First-principles data

hybrid DFT (HSE06) predicts that a (110)-cut slab of CuPd8 (parent-cubic {100} orientation, thickness of about 12 Å, with replacement of the outermost palladium by nickel) has a density of electronic states g(E) within roughly 0.2 eV on either side of the Fermi level of 0.424 states/eV per atom, a spin polarisation near the Fermi level of -45.75 % and a highest spin moment of any atom of 1.077 μB.
DFT (PBEsol) gives MoSi10W4(001) (space group C2/m) (14.8 Å thin film) a density of electronic states g(E) within roughly 0.2 eV on either side of the Fermi level of 0.366 states/eV per atom.
TM gives the (311) surface of Pt (space group Fm-3m) (9.5 Å film) a density of electronic states g(E) within roughly 0.2 eV on either side of the Fermi level of 1.765 states/eV per atom.
r2SCAN+SOC predicts that CuMgPdZr (space group F-43m) has a density of electronic states g(E) within roughly 0.2 eV on either side of the Fermi level of 0.747 states/eV per atom and a ⟨vF⟩ of 4.181 10⁵ m/s.